According to r²SCAN, an O atom (of a hydroxyl; neighbours Zn at 2.03 Å (which has 4 O), Zn at 2.09 Å (4 O), In at 2.15 Å (5 O); H at 0.980 Å; 0.98 Å from the defect) at interstitial H (charge +1; as a hydroxyl; nearest metals Zn at 2.4 Å, In at 2.5 Å, Zn at 2.8 Å, Zn at 2.9 Å and Ga at 3.2 Å) in low-density amorphous InGaZnO4 (4.75 g/cm³) (remark: not checked against measurements; a learned potential made the glass; includes a lasting rearrangement of the glass; without the cell's charged background, about 0.2 eV higher per unit of positive charge; with the core hole its sign may differ) has an initial-state O 1s binding-energy shift (relative to its element's mean in the defect-free film) of 0.74 eV and an initial-state O 1s binding-energy shift (relative to the same atom without the defect) of 1.04 eV.